First-principles data

At the r2SCAN+D4 level, orthorhombic magnesium silicon nitride (ε_biax = +1.6% in the (001) plane, all other strains zero) shows an energy relative to the unstrained cell of 7.543 meV/atom and a mean in-plane stress, positive in tension of 7.293 GPa.